formula & system & method & remark & result \\
\hline
aqueous cleavage of the Sn-O bond of Sn(CH3)(OH)2-OSn(OH)2CH3 (a cluster model of a tin-oxo resist) by acetic acid & 1 M etchant, 3 more waters treated explicitly, bond from the metal to the incoming group forms first & LC-ωPBE-D3(BJ)/SMD//B3LYP-D4 & this method missed its lab check; no saddle was found, so a constrained structure stands in for it; includes the metal's uptake of water; the metal may hold too few waters; forms with a further bridge, which can be much lower, were left out & ΔG of TS1 for Sn-O bond formation at 25 °C with respect to the separate reactants 3.3 kJ/mol; Gibbs energy of the second transition state relative to the separated reactants (Sn-O forms and Sn-O breaks, 25 °C) -4.5 kJ/mol \\
aqueous-phase scission of the hafnium–oxygen bond in Hf(OH)3-OHf(OH)3 (a molecular model for HfO2) by the HF2⁻ ion & 1 further explicit water, etchant at 1 mol/L, a path on which the metal first binds the new group & LC-ωPBE-D3(BJ)/SMD//B3LYP-D4 & this method missed its lab check; in ωB97M-V/SMD it lies below a neighboring minimum, so is no barrier from that side; includes the metal's uptake of water; the metal may hold too few waters; with so few waters the separated reactants lie too high, so the etchant seems too reactive; forms with a further bridge, which can be much lower, were left out & ΔG of TS1 for Hf-F bond formation at 25 °C with respect to the separate reactants -0.7 kJ/mol \\
aqueous cleavage of the Ge-O bond of GeH(GeH3)2-OH (a cluster model of germanium) by F⁻ & plus 3 explicit H2O, etchant conc. 1 M, proceeding associatively & ωB97M-V/SMD//B3LYP-D4 & this method missed its lab check; no saddle was found, so a constrained structure stands in for it & ΔG of TS1 for Ge-F bond formation at 25 °C with respect to the separate reactants 64.2 kJ/mol; free energy of the third transition state (Ge-O bond breaking) with respect to the isolated reactants at 25 °C 86.2 kJ/mol \\
oxidation reaction between H2O2(aq) and the silicon-carbon bond of SiF3-CH3 (cluster representation of a low-permittivity organosilicate) & 3 more waters included explicitly, 1 mol dm⁻³ etchant, oxidation proceeds stepwise & r2SCAN-D4/SMD//B3LYP-D4 & this method missed its lab check; in ωB97M-V/SMD it lies below a neighboring minimum, so is no barrier from that side & G(TS1) − G(separated reactants) for Si–O bond formation with H transfer at 25 °C 38.2 kJ/mol \\
HF2⁻-mediated Si–N bond breaking in the SiF3-NHSiH3 cluster model of silicon nitride in water & plus 3 explicit H2O, etchant conc. 1 M, proceeding associatively & LC-ωPBE-D3(BJ)/SMD//B3LYP-D4 & this method missed its lab check; the vibrations don't confirm a saddle & ΔG of TS1 for Si-F bond formation at 25 °C with respect to the separate reactants 27.5 kJ/mol \\
oxidative attack of H2O2 on the Si–Ge bond of the Si(OH)3–GeH3 cluster model of SiGe in water & 3 more waters included explicitly, 1 mol dm⁻³ etchant, oxidation proceeds stepwise & ωB97M-V/C-PCM//B3LYP-D4 & this method missed its lab check; in ωB97M-V/SMD it lies below a neighboring minimum, so is no barrier from that side & G(TS1) − G(separated reactants) for Si–O bond formation with H transfer at 25 °C 72.9 kJ/mol \\
aqueous-phase scission of the gallium–arsenic bond in Ga(OH)2(H2O)-AsH2 (a molecular model for GaAs) by the OH⁻ ion & hydrolysis in 1 M etchant with 6 extra explicit solvent waters & r2SCAN-D4/SMD//B3LYP-D4 & this method missed its lab check; no saddle was found, so a constrained structure stands in for it; includes the metal's uptake of water; the metal may hold too few waters & Gibbs energy of the first transition state relative to the separated reactants (Ga-As breaks, 25 °C) 13.2 kJ/mol \\
F⁻-induced Si–O bond scission in the SiO2 model cluster Si(OSiH3)F2-OSiH3 in water & plus 3 explicit H2O, etchant conc. 1 M, proceeding associatively & LC-ωPBE-D3(BJ)/SMD//B3LYP-D4 & this method missed its lab check; in ωB97M-V/SMD it lies below a neighboring minimum, so is no barrier from that side & ΔG of TS1 for Si-F bond formation at 25 °C with respect to the separate reactants 24.5 kJ/mol \\
F⁻-induced Si–Si bond scission in the silicon model cluster SiF3–SiH3 in water & plus 3 explicit H2O, etchant conc. 1 M, proceeding associatively & DLPNO-CCSD(T)/CBS//B3LYP-D4 plus ωB97M-V/SMD solvation & this method missed its lab check; no saddle was found, so a constrained structure stands in for it; in ωB97M-V/SMD it lies below a neighboring minimum, so is no barrier from that side & ΔG of TS1 for Si-F bond formation at 25 °C with respect to the separate reactants 35.2 kJ/mol \\
Si-Si oxidation in the Si(SiH3)F2-SiH3 silicon cluster model by HOCl(aq) & 3 more waters included explicitly, 1 mol dm⁻³ etchant, oxidation proceeds stepwise & DLPNO-CCSD(T)/CBS//B3LYP-D4 plus ωB97M-V/SMD solvation & this method missed its lab check; in ωB97M-V/SMD it lies below a neighboring minimum, so is no barrier from that side & G(TS1) − G(separated reactants) for Si–O bond formation with H transfer at 25 °C 38.7 kJ/mol \\
Si-Si oxidation in the Si(SiH3)(OH)2-SiH3 silicon cluster model by H2O2(aq) & 3 more waters included explicitly, 1 mol dm⁻³ etchant, oxidation proceeds stepwise & LC-ωPBE-D3(BJ)/SMD//B3LYP-D4 & this method missed its lab check; in ωB97M-V/SMD it lies below a neighboring minimum, so is no barrier from that side & G(TS1) − G(separated reactants) for Si–O bond formation with H transfer at 25 °C 69.8 kJ/mol \\
attack of aqueous F⁻, accompanied by NH4⁺, on SiO2 (modeled by the Si(OSiH3)F2-OSiH3 cluster) with rupture of the Si–O bond & 3 additional explicit water molecules, 1 M preassociated etchant, associative pathway & LC-ωPBE-D3(BJ)/SMD//B3LYP-D4 & this method missed its lab check; in ωB97M-V/SMD it lies below a neighboring minimum, so is no barrier from that side & ΔG of TS1 for Si-F bond formation at 25 °C with respect to the separate reactants 18.5 kJ/mol; G(TS4) − G(separated reactants) for Si-O cleavage at 25 °C 37.7 kJ/mol \\
Si-N hydrolysis in SiF3-N(SiH3)2 (SiN cluster model, aqueous, ethylenediamine-assisted) & plus 3 explicit H2O, etchant conc. 1 M, proceeding associatively & PBE0-D3(BJ)/SMD//B3LYP-D4 & this method missed its lab check; no saddle was found, so a constrained structure stands in for it & ΔG of TS1 for Si-O bond formation at 25 °C with respect to the separate reactants 31.6 kJ/mol \\
the aqueous oxidation of the Ge-Ge bond of Ge(OH)3-GeH3 (a cluster model of germanium) by H2O2 & 3 further explicit waters, etchant at 1 mol/L, multistep oxidation & LC-ωPBE-D3(BJ)/SMD//B3LYP-D4 & this method missed its lab check; in ωB97M-V/SMD it lies below a neighboring minimum, so is no barrier from that side & free energy of activation from the separated reactants to the first transition state at 25 °C (Ge–O bond formation with 2 hydrogen transfers) 78.8 kJ/mol \\
rupture of the Si–N linkage of SiF3-N(SiH3)2, a molecular model of silicon nitride, by F⁻ together with NH4⁺ in aqueous medium & 3 additional explicit water molecules, 1 M preassociated etchant, associative pathway & ωB97M-V/SMD//B3LYP-D4 & this method missed its lab check; no saddle was found, so a constrained structure stands in for it; in ωB97M-V/SMD it lies below a neighboring minimum, so is no barrier from that side & ΔG of TS1 for Si-F bond formation at 25 °C with respect to the separate reactants 26.3 kJ/mol \\
Si–Ge hydrolysis (cluster: SiH(OH)2-GeH3, model for: SiGe, reagent and solvent: water) & model with 3 extra explicit waters, reacting associatively in pure water & LC-ωPBE-D3(BJ)/SMD//B3LYP-D4 & this method missed its lab check; in ωB97M-V/SMD it lies below a neighboring minimum, so is no barrier from that side & ΔG of TS1 for Si-O bond formation at 25 °C with respect to the separate reactants 55.3 kJ/mol; TS3 free energy referenced to the free reactants (H transfer, 25 °C) 80.4 kJ/mol; G(TS4) − G(separated reactants) for H transfer at 25 °C 56.4 kJ/mol \\